monoclinic I3 Tl1 [C2/m, monoclinic] was studied in an optimally tuned hybrid (PBE-based), where its optimally tuned short-range exact-exchange fraction equals 37.4 % and its spread of the Wannier function used for tuning equals 2.59 Å². monoclinic Be2 Br1 F3 [P21, monoclinic] was studied in an optimally tuned hybrid (PBE-based), where its optimally tuned short-range exact-exchange fraction equals 50.7 % and its spread of the Wannier function used for tuning equals 2.01 Å². Within an optimally tuned hybrid (PBE-based), rhombohedral Au1 S2 Sc1 [R-3m, rhombohedral] is found to have an optimally tuned short-range exact-exchange fraction of 34.4 % and a spread of the Wannier function used for tuning of 1.36 Å². Within an optimally tuned hybrid (PBE-based), orthorhombic I1 Sb1 Te1 [Pnma, orthorhombic] is found to have an optimally tuned short-range exact-exchange fraction of 32.3 % and a spread of the Wannier function used for tuning of 3.17 Å². Within an optimally tuned hybrid (PBE-based), monoclinic Ag1 Cr2 Li3 O8 [C2/m, monoclinic] is found to have an optimally tuned short-range exact-exchange fraction of 29.0 % and a spread of the Wannier function used for tuning of 5.05 Å². orthorhombic Cl1 I1 Pb1 [Pnma, orthorhombic] was studied in an optimally tuned hybrid (PBE-based), where its optimally tuned short-range exact-exchange fraction equals 35.5 % and its spread of the Wannier function used for tuning equals 3.55 Å². Within an optimally tuned hybrid (PBE-based), triclinic At1 Br1 I6 Rb2 [P1, triclinic] is found to have an optimally tuned short-range exact-exchange fraction of 44.1 % and a spread of the Wannier function used for tuning of 2.25 Å². BaBr2F [C2/m] was studied in an optimally tuned hybrid (PBE-based), where its optimally tuned short-range exact-exchange fraction equals 45.7 % and its spread of the Wannier function used for tuning equals 4.39 Å². Within an optimally tuned hybrid (PBE-based), monoclinic O6 Si2 Sr1 Zn1 [C2/c, monoclinic] is found to have an optimally tuned short-range exact-exchange fraction of 33.6 % and a spread of the Wannier function used for tuning of 0.92 Å². triclinic B1 Be1 Bi1 H2 O5 [P1, triclinic] was studied in an optimally tuned hybrid (PBE-based), where its optimally tuned short-range exact-exchange fraction equals 30.4 % and its spread of the Wannier function used for tuning equals 0.88 Å². Within an optimally tuned hybrid (PBE-based), tetragonal O1 Pb1 [P4/nmm, tetragonal] is found to have an optimally tuned short-range exact-exchange fraction of 16.9 % and a spread of the Wannier function used for tuning of 1.57 Å². Rb5LaO4 [Pmmn] was studied in an optimally tuned hybrid (PBE-based), where its optimally tuned short-range exact-exchange fraction equals 23.3 % and its spread of the Wannier function used for tuning equals 1.69 Å². monoclinic Hg2 O4 W1 [C2/c, monoclinic] was studied in an optimally tuned hybrid (PBE-based), where its optimally tuned short-range exact-exchange fraction equals 42.9 % and its spread of the Wannier function used for tuning equals 2.55 Å². Within an optimally tuned hybrid (PBE-based), LuTeI [Pmmn] is found to have an optimally tuned short-range exact-exchange fraction of 34.4 % and a spread of the Wannier function used for tuning of 3.18 Å². Within an optimally tuned hybrid (PBE-based), BaCuScSe3 [Cmcm] is found to have an optimally tuned short-range exact-exchange fraction of 33.9 % and a spread of the Wannier function used for tuning of 2.71 Å². Within an optimally tuned hybrid (PBE-based), monoclinic As1 O4 Sb1 [P21/m, monoclinic] is found to have an optimally tuned short-range exact-exchange fraction of 27.9 % and a spread of the Wannier function used for tuning of 0.98 Å².